Simulation summary

Al2AsPO8 (P222), -2.4% biaxial strain in the (100) plane by PBE+D3(BJ) → CBM effective mass 0.65 m0
SrCaZr2O6 (Cmmm) by r²SCAN+D3(BJ)-ATM → CBM effective mass 0.55 m0